initially bare Al(110), then modified (added F: 8.9 per nm²), recoil ejection of F from the surface, kick along the outward normal to the F atom, which has 1 F-Al bond to the surface and is outermost, 0.90 nm² cell at 0 K by r2SCAN molecular dynamics (remark: not checked against measurements) → estimated outward kinetic energy of the ejected F atom after a recoil of 8.492 eV 0.18 eV, estimated outward kinetic energy of the ejected F atom after a recoil of 10.26 eV 2.34 eV
rearranged form of amorphous HfO2 with F, recoil ejection of F from the surface, kick along the outward normal to the F atom, which has 1 F-Hf bond to the surface and is outermost, 1.19 nm² cell at 0 K by r2SCAN molecular dynamics (remark: not checked against measurements; the fragment may still share charge with the slab where its flight was stopped; a learned potential made the glass) → estimated outward kinetic energy of the ejected F atom after a recoil of 7.929 eV 0.10 eV